Computed values

Task: estimate the r2SCAN+rVV10 result for Si6O7Cl10 (P21/m).
Answer: splitting of the top two valence bands 0.00 eV

Q: What does r2SCAN+rVV10 give for MgZnSn2As4 (I-4)?
A: The splitting of the top two valence bands is 0.00 eV.